Computed values

## an O vacancy with Mg in place of Hf beside it near the interface of amorphous HfO2 on amorphous SiO2, 0.3 Å into the amorphous HfO2 from interface 1
HSE06 hybrid DFT results
remark: one site in one model; a lower structure may be missing; a hybrid's energy for a metal is a doubtful reference; not checked against measurements
passivation reaction energy (negative if exothermic) exchanging atoms with hcp Mg and hcp Hf (Fermi level at mid-gap of amorphous HfO2): 1.34 eV